With HSE06 with spin-orbit coupling where it matters, at 300 K, we obtain for CuHg₂GaS₄ (copper mercury gallium sulfide) (I4̄) a density-of-states mass of the electrons in HSE06 of 0.12 mₑ.
With r2SCAN, we obtain for Li₃Sr₂NbP₄ (lithium strontium niobium phosphide) (P3̄m1) a net magnetic moment of 0.00 μB/atom.
With r2SCAN, we obtain for orthorhombic perovskite lanthanum scandate a bulk modulus of 167 GPa.
With r2SCAN+rVV10, we obtain for Sb₂As (P3̄m1) a shear modulus of 34 GPa and a Young's modulus of 87 GPa.
With r2SCAN, we obtain for the (101) surface of Ac₂Be₂O₅ (actinium beryllium oxide) (C2/c) a surface energy of 1.21 J/m2.
With HSEsol, we obtain for CsCuZnTiSe₄ (Ama2) a static dielectric constant of 7.9.
With r2SCAN+rVV10, we obtain for lanthanum tritelluride (Cmcm) a shear modulus of 24 GPa and a Young's modulus of 60 GPa.
Calculations on La2CuSbSe4S (Pnma) with r2SCAN+rVV10 yield a volume of 24.2 Å³/atom.
Calculations on the (100) surface of Sc₂MgAl₅ intermetallic (P4/mmm) with r2SCAN+rVV10 yield a surface energy of 1.47 J/m2.
Calculations on the (100) surface of DyPdAgZn (F-43m) with PBEsol yield a work function of 3.23 eV.
With r2SCAN+rVV10, we obtain for the (10-11) surface of LiMg6CoTa4O18 (P3) (no spin) (remark: may be polar) a surface energy of 1.66 J/m2.
Calculations on W2AsTe4 (P-3m1) with r2SCAN+rVV10 yield a computed band gap of 0.89 eV.